Sm2O2Te in I4/mmm | r2SCAN | mean Bader basin volume (Sm): 17.0 Å³ | mean Bader basin volume (O): 13.2 Å³ | mean Bader basin volume (Te): 41.7 Å³
CuCo2Br6 in C2/c, monoclinic | r2SCAN+U+rVV10 | mean Bader basin volume (Cu): 13.5 Å³ | mean Bader basin volume (Co): 13.8 Å³ | mean Bader basin volume (Br): 34.8 Å³
Sr3AgBiO6 in R-3c, rhombohedral | r2SCAN | mean Bader basin volume (Ag): 20.1 Å³ | mean Bader basin volume (Sr): 16.9 Å³ | mean Bader basin volume (Bi): 11.9 Å³ | mean Bader basin volume (O): 14.7 Å³
Rh2AgSn in Fm-3m, cubic | r2SCAN | mean Bader basin volume (Rh): 16.6 Å³ | mean Bader basin volume (Ag): 14.8 Å³ | mean Bader basin volume (Sn): 15.4 Å³